First-principles data

- Ca6Au5 [Immm], (112) surface: r²SCAN WF 2.82 eV